PBEsol gives an α-cristobalite SiO₂(0 0 1) slab (7.0 Å film) a computed band gap of 3.60 eV. Experiment gives bulk SiO2 (phase not stated) a band gap of 9.0 eV (indirect).

PBEsol predicts that PdPtTe₂ (P3̄m1, No. 164) has a density of states within about 0.4 eV of the Fermi level of 0.501 states/eV per atom.

LDA gives the (11-20) surface of MgCdZn2O4 (P3m1) (8.2 Å film) an electron affinity of 4.79 eV.

PBE+D3(BJ) predicts that a beta-Si₃N₄(0001) slab (P6₃/m, No. 176) (7.3 Å film) has an ionization energy of 5.57 eV.

r2SCAN predicts that a neutral V_Ti center (site 2 of 4) in ordered Hf₀.₁₂₅Ti₀.₈₇₅Si (Fmmm, No. 69) (32-atom cell) has a mean outward shift of the defect site's first shell of neighbours of -0.057 Å and a largest shift of a host atom of 0.196 Å.

r2SCAN gives YSc₂AlN₄ (R3m, No. 160) a computed band gap of 0.57 eV.

PBEsol predicts that the (001) surface of Mg3Zn2O5 (Immm) (7.5 Å film) has an ionization energy of 4.11 eV.

PBE predicts that Cu₂TlSe₂ (I4/mmm, No. 139) has a density of states within about 0.2 eV of the Fermi level of 0.444 states/eV per atom.

PBE predicts that an O_N center in Ca₂NCl (P3̄m1, No. 164) (1 in 9) has a substitution energy of -2.60 eV.

PBE predicts that a neutral V_Mo center (site 1 of 2) in MoN (P6₃/mmc, No. 194) (32-atom cell) has a density of states within about 0.4 eV of the Fermi level of 0.408 states/eV per atom.

r²SCAN+rVV10 predicts that a S_Se center in ThOSe (P4/nmm, No. 129) (1 in 8) has a substitution energy of -0.43 eV.

r²SCAN+D3(BJ) gives an In_W center (site 2 of 2) in NbW₂MoSe₈ (P3m1, No. 156) (1 in 8) a lattice constant a of 3.377 Å, a lattice constant c of 25.83 Å, a mean distance from the doped site to its 6 nearest neighbours of 2.659 Å and a change in volume per atom of 1.875 %.

MACE-MPA-0 (machine-learned potential) gives a neutral V_Sn center (site 3 of 4) in CaPbSn₂ (P2/m, No. 10) (24-atom cell, from the pure elements) a formation energy of 0.63 eV.

MACE-MPA-0 (machine-learned potential) gives a cubic CsO₄Cl(0 0 1) slab (16.2 Å film) a surface energy of 0.06 J/m².

PBEsol predicts that a Ba₂LaNbO₆(0 1 0) slab (C2/m, No. 12) (12.1 Å film) has an ionization energy of 5.01 eV.

PBE gives BaCu₂B₂O₆ (I4/mcm, No. 140) (remark: not the ground state) a formation energy of -1.92 eV per atom.

PBEsol predicts that a Ta₅Nb(1 0 0) slab (P2/m, No. 10) (8.5 Å film) has a mean distance to the nearest neighbour of 2.690 Å, a distance between the film's outermost nuclei of 6.949 Å and a shortest distance between two atoms of 2.603 Å.

PBEsol gives a Co₂NiCu₂(0 0 1) slab (Immm, No. 71) (18.6 Å film) a density of states within about 0.2 eV of the Fermi level of 1.142 states/eV per atom, a spin polarisation near the Fermi level of -65.93 % and a largest spin moment on one atom of 1.857 μB.

rev-vdW-DF2 predicts that 3R-MoSe₂ has a volume of 21.1 Å³ per atom.

PBEsol gives a neutral V_K center in KBBF (KBe₂BO₃F₂) (36-atom cell, from the pure elements) (remark: doubtful: it includes the strain energy of another functional's geometry) a formation energy of 6.36 eV.

PBE gives CaV₂As₂ (P3̄m1, No. 164) a lattice constant a of 3.948 Å, a lattice constant c of 7.310 Å, a density of 4.911 g/cm³, a mean distance to the nearest neighbour of 2.588 Å and a shortest distance between two atoms of 2.493 Å.

r2SCAN predicts that In8P3As2Sb3 (Pm) has a mean distance from In to its 4 nearest neighbours of 2.689 Å.

PBE predicts that ordered TiGe₀.₅Si₁.₅ (C2, No. 5) has a computed band gap of 0.00 eV.

r2SCAN predicts that SrAuSi₃ (I4mm, No. 107) has a volume of 19.4 Å³ per atom.